Simulation summary

pristine Al(111), C atom (in C12H10Co2O6; bonded to 3 H and C; one of 3 alike) of reacted dicobalt hexacarbonyl tert-butylacetylene (rearranged), coverage 0.91 per nm² by r²SCAN on r²SCAN+rVV10 geometries (remark: other products may be lower; the hole is probably overscreened in this small cell; a charge-transfer final state, so the main line may lie higher) -> C Bader charge (core-hole state, incl. hole charge) -1.08 e, gain in QTAIM electron population of the adsorbate due to the core hole (exaggerates the charge transfer) 0.67